Calculated properties

tetragonal Sc3Cu2Zn [P4/mmm]
functional: PBEsol
remark: without LO-TO splitting
highest zone-center phonon frequency: 237 cm-1

Sc6CoNi3Zn2 [I4mm], +1.6% biaxial strain in the (001) plane
functional: r²SCAN
remark: without LO-TO splitting
highest zone-center phonon frequency: 276 cm-1